{"formula": "Zr₄AsSe₂S₃", "sg": "C2/m", "xc": "TM", "remark": "doubtful: it includes the strain energy of another functional's geometry", "enthalpy of mixing ΔH_mix from the C2/m end members Zr₄AsSe₅ and Zr₄AsS₅ [meV atom⁻¹]": -10.61}
{"formula": "Zr4AsSe3S2", "sg": "C2/m", "xc": "r2SCAN+D3(BJ)-ATM", "remark": "doubtful: it includes the strain energy of another functional's geometry", "enthalpy of mixing ΔH_mix from the C2/m end members Zr₄AsSe₅ and Zr₄AsS₅ [meV atom⁻¹]": -4.157}